PBEsol run on SbSeCl, I_Se defect in a sheet, on 1 of 10 sublattice sites finished: a = 3.995 Å, b-axis length = 13.46 Å, separation of the outermost nuclei along the surface normal = 3.716 Å, average of the 3 shortest interatomic distances from the doping site = 3.116 Å, relative change in area per atom = 2.163 %
HSE06 run on Hf5Sc3N8 [R-3m], Hf_Sc× defect, supercell size: 32 atoms finished: DOS within ~0.4 eV of EF = 0.227 states/eV per atom
r2SCAN run on Sn3PbBa4O12 [Im-3m], Ge_Sn defect, on 1 of 6 sublattice sites finished: a = 8.288 Å, average of the 6 shortest interatomic distances from the doping site = 1.963 Å, relative change in volume per atom = -1.861 %
PBEsol run on AgAuSn [F-43m], neutral Au vacancy, 24-atom cell finished: DOS within ~0.4 eV of EF = 0.387 states/eV per atom
LDA run on TiLu2MgO6 [P2_1/c], Bi_Ti defect, on 1 of 4 sublattice sites finished: net spin magnetic moment per cell = 1 μB, largest atomic spin magnetic moment = 0.189 μB
r2SCAN run on Tl2SiSe3 [P-1], neutral Se vacancy (site 1 of 3), 36-atom cell (remark: doubtful: a label or description may not fit the structure that was computed) finished: average outward relaxation of the first-neighbor shell around the defect = -0.383 Å
PBEsol run on Cu2SrSe2 [P-3m1] finished: average volume per atom = 20.3 Å3/atom
r2SCAN run on Mo4Hf2CN5 [C2], V_N× defect (site 2 of 3), supercell size: 36 atoms finished: average outward relaxation of the first-neighbor shell around the defect = 0.043 Å, largest displacement of a host atom = 0.078 Å
BEEF-vdW run on W3MoSi8 [P4/mmm], neutral Mo-on-W antisite (site 2 of 2), 48-atom cell, from the pure elements (remark: doubtful: it includes the strain energy of another functional's geometry) finished: defect formation enthalpy ΔHf = -0.49 eV
r2SCAN run on Sn2Ca [R-3m], In_Sn defect (6-fold site), with 6.25% indium finished: DOS within ~0.4 eV of EF = 0.123 states/eV per atom
LDA run on Sc4Y(110) surface [I4/mmm], film thickness 4.7 Å (remark: doubtful: it includes the strain energy of another functional's geometry) finished: γ_surf = 1.14 J m-2
PET-MAD-S 1.6 (machine-learned potential) run on MgY3Zn4 [R-3m], neutral Y-on-Zn antisite (14-fold site), 32-atom cell, from the pure elements finished: defect formation enthalpy ΔHf = 1.80 eV